The P_C defect (next to 6 Ta) in Zr3Ta4C7 (C2/m) (14.3% P-doped) was studied in LAK, where its density of states within about 0.4 eV of the Fermi energy equals 0.288 states/eV per atom.

Within rev-vdW-DF2, a two-dimensional crystal of HfZrSe2Te2 (Pm) (1-layer) is found to have a computed band gap of 0.0 eV.